DFT results

formula	space group	theory	remark	formation enthalpy [eV atom⁻¹]
GePbSSe	R3m, #160	vdW-DF-cx	-	-0.54
CN4V5	I4/m, #87	AM05	doubtful: it includes the strain energy of another functional's geometry	-1.15